Within r2SCAN+rVV10, LaSbSe (space group P4/nmm) (face: (1 0 0)) is found to have a surface energy of the most stable (100) termination of 0.92 J m⁻².

Sc2CF (space group I41/amd) (face: (1 0 0)) was studied in r²SCAN, where its surface energy of the most stable (100) termination equals 1.05 J m⁻² and its WF of the (100) termination with the lowest surface energy equals 2.55 eV.

Within r²SCAN, Ba₂RhPd (space group P3̄m1) (face: (1 0 0)) is found to have a surface energy of the most stable (100) termination of 0.34 J m⁻² and a WF of the (100) termination with the lowest surface energy of 2.55 eV.

Within r²SCAN, AlZrTaO₆ (space group P321) (face: (1 0 0)) is found to have a surface energy of the most stable (100) termination of 1.40 J m⁻².